When VTaN2 in Pmm2 is calculated with PET-OMAD-S (machine-learned potential), the bulk modulus is 308 GPa.

We ran SevenNet-l3i5 (machine-learned potential) on NbZrBa2O6 in P4/mmm and found that its bulk modulus is 150 GPa.

We ran MACE-MPA-0 (machine-learned potential) on Al2Ga2Sb3As in R3m and found that its bulk modulus is 52 GPa.

We ran LDA on zinc-blende Sn0.5Ge0.5 and found that its bulk modulus is 55 GPa.

We ran MACE-MPA-0 (machine-learned potential) on TaAlPb2O6 in P4/mmm and found that its bulk modulus is 170 GPa.

We ran PBEsol on B3AlP2As2 in Cm and found that its bulk modulus is 119 GPa.

When La2ReO5 in P4/n is calculated with MACE-MPA-0 (machine-learned potential), the bulk modulus is 132 GPa.

When TaBaS3 in P63/mmc is calculated with r²SCAN, the bulk modulus is 54 GPa.

When CsCl-type ruthenium monosilicide in Pm-3m is calculated with BLYP, the bulk modulus is 204 GPa.

We ran LDA on MgZnO2 in P3m1 and found that its bulk modulus is 142 GPa.

When WVN2 in P-3m1 is calculated with PBEsol, the bulk modulus is 381 GPa.

As measured, WC (P-6m2) has a bulk modulus of 383 GPa (ceramic, hot-pressed, 2.8 wt% W2C, about 1% porosity). When hexagonal WC in P-6m2 is calculated with LDA, the bulk modulus is 423 GPa.